First-principles data

## lutetium tantalate (P2₁/c), spin polarisation off
r²SCAN results
heat of formation: -3.5 eV atom⁻¹